DFT results

r²SCAN run on Mn12Ge5 (space group R32) finished: middle principal plasma frequency normalised by the highest = 1, solar absorptivity of a planar surface = 45 %, visible light transmittance of a film 10 nm thick = 26 %, plasmonic quality factor −ε1/ε2 at 633 nm = 0.00, optical reflectivity at a wavelength of 633 nm = 53 %, ΔR between polarizations at 633 nm = 4 points
HSE06 run on Cd1 In4 S1 Sb4 (space group R3m, rhombohedral) (remark: k-mesh untested) finished: κph(300 K) along a from HSE06 Boltzmann transport calculations = 3.75 W m-1 K-1, HSE06-BTE κl ∥ b at room temperature = 3.75 W m-1 K-1, lattice thermal conductivity along the c axis at room temperature (BTE, HSE06) = 3.42 W m-1 K-1, isotopically pure mean κL at room temperature (HSE06, BTE) = 3.65 W m-1 K-1, lattice thermal conductivity along the most conductive direction at room temperature from the Boltzmann transport equation with HSE06 = 3.75 W m-1 K-1
r²SCAN run on Ga1 O4 Sb1 (space group P21/c, monoclinic) finished: max. principal κL (300 K, BTE, r2SCAN) = 26.01 W m-1 K-1
Boltzmann equation in PET-MAD, on a structure that the potential relaxed and DFT didn't run on Cs2 Sn1 Te4 Zn1 (space group I-42m, tetragonal), temperature: 300, grain: 20 finished: direction-averaged lattice thermal conductivity at room temperature from the phonon BTE with a machine-learning interatomic potential = 1.00 W m-1 K-1, phonon thermal conductivity in the direction of highest conductivity at room temperature from Boltzmann transport calculations with an ML potential = 1.74 W m-1 K-1, Boltzmann-transport lattice thermal conductivity κl along the poorest-conducting direction at room temperature from a machine-learned force field = 0.63 W m-1 K-1, ratio of κL along the most conductive direction to that along the least conductive at room temperature (Boltzmann transport, ML interatomic potential) = 2.78, isotropic average of κl at room temperature in the absence of isotopic disorder (MLFF-based Boltzmann transport calculation) = 1.01 W m-1 K-1, mode-averaged relative phonon linewidth ⟨Γ/ω⟩ (MLFF + BTE, 300 K) = 2.60 %
r²SCAN run on Al1 N2 Sc1 (space group Pmc21, orthorhombic) finished: E_form = -1.7 eV per atom
r2SCAN+rVV10 run on La4 Sb2 Te1 (space group I4/mmm, tetragonal) finished: elastic shear modulus = 32 GPa, E-modulus = 81 GPa
r²SCAN run on B2 Be1 C2 (space group Pmmn, orthorhombic) finished: atomic volume = 8 Å3/atom
r²SCAN run on cubic GeTe (space group Fm-3m, cubic) finished: E_form = 0.0 eV per atom; vs experiment: GeTe (R3m): formation enthalpy -7.8 kcal/mol, or -0.169 eV/atom (298 K)
HSE06 with independent particles run on Ba1 N2 Zr1 (space group P4/nmm, tetragonal), wavelength: 589 finished: HSE06 high-frequency dielectric constant in the independent-particle approximation = 6.03
r²SCAN run on Cs1 Mo6 Se7 (space group R-3, rhombohedral) finished: E_form = -0.8 eV per atom
r²SCAN run on PtCuGa4 (space group P4/mmm) finished: transport spin polarization (negative if minority spins dominate) = 0.00 %, minimum plasma frequency over all directions = 7.23 eV, ħω_p (largest principal component) = 7.75 eV, resistivity–MFP product = 9.5 10⁻¹⁶ Ω m², product of bulk resistivity and mean free path along the most favourable axis = 9.1 10⁻¹⁶ Ω m², highest ρλ among the transport axes = 10.5 10⁻¹⁶ Ω m²
GGA-PBEsol run on HfCrB4 (space group Cmmm) finished: atomic volume = 9 Å3/atom
r²SCAN run on Ir7 Si6 Y4 (space group Im-3m, cubic) finished: r.m.s. velocity on the Fermi surface = 3.40 10⁵ m/s, unscreened plasma frequency along a = 2.61 eV, ωp,b = 2.61 eV, intraband plasma frequency for c-axis polarisation = 2.61 eV
r²SCAN run on B2 Lu1 Mn3 (space group P6/mmm, hexagonal) finished: theoretical band gap = 0.0 eV
r2SCAN+U run on Ba3CrO5 (space group I4/mcm) finished: elastic shear modulus = 38 GPa, E-modulus = 99 GPa
r2SCAN+rVV10 run on orthorhombic Ag2SO4 finished: ρ_calc = 5.53 g/cm3, energy relative to competing phases = -33 meV per atom, E_coh = 3.99 eV per atom; vs experiment: density 5450 kg/m³ (302 K)